Calculated properties

[DFT-HSE06] Mo_S–V_S complex with both defects in the same S plane of free-standing monolayer 2H-MoS2: most stable charge state for EF at midgap = 0.00 e, q_max (stable charge states) = 1 e, lowest stable charge state = -1 e
[r²SCAN+rVV10] O on an inner site of S in free-standing monolayer TiS3: most stable charge state for EF at midgap = 0.00 e
[r²SCAN+rVV10] In on S's site in free-standing monolayer 2H-WS2: most stable charge state for EF at midgap = 0.00 e
[DFT-HSE06] adsorbed Au atom (Au_ad) on free-standing monolayer 1T-SnS2 (remark: a charge is only barely stable): most stable charge state for EF at midgap = 1 e, q_max (stable charge states) = 1 e, lowest stable charge state = -1 e
[DFT-HSE06] Cu_ad on free-standing ML 2H-WSe2: most stable charge state for EF at midgap = 1 e, q_max (stable charge states) = 1 e, lowest stable charge state = 0.00 e
[DFT-HSE06] an adatom of Ru on free-standing monolayer 2H-MoTe2: most stable charge state for EF at midgap = 0.00 e, q_max (stable charge states) = 1 e, lowest stable charge state = -1 e
[r²SCAN+rVV10] Te on W's site in free-standing monolayer 2H-WTe2: most stable charge state for EF at midgap = 0.00 e
[DFT-HSE06] substitutional defect Sn_Se in an unsupported 2H-MoSe2 sheet one monolayer thick: most stable charge state for EF at midgap = 0.00 e, q_max (stable charge states) = 1 e, lowest stable charge state = -1 e